DFT results

Q: What does r2SCAN give for the (1 1 1) surface of half-Heusler CoSnTa (ISPIN = 1) (remark: may be polar)?
A: The surface energy is 2.31 J/m2.